formula & symmetry & system & method & remark & result \\
\hline
β-silicon nitride & - & substitutional antimony impurity at the nitrogen site (Sb$_\text{N}$), at the N site with 3 Si neighbors (average distance 1.74 Å), spin moment 0 μB in the 0 charge state and 1 μB in the -1 charge state & r²SCAN & it has rearranged away from the named sites; one charge is never the lowest (negative U) & offset ΔQ of the potential energy curve minima for charge states 0 and -1 2.51 amu^½ Å; maximum ionic displacement between the 0 and -1 charge states 0.28 Å \\
monoclinic HfO2 & P21/c & W on Hf's site, net spin 0 μB at charge +2 and 1 μB at charge +1 & HSE & - & offset ΔQ of the potential energy curve minima for charge states +2 and +1 1.59 amu^½ Å; maximum ionic displacement between the +2 and +1 charge states 0.11 Å \\